When SrLaPt6P2 in P2/m is calculated with DFT (r2SCAN), the magnetic moment is 0.00 μB per atom.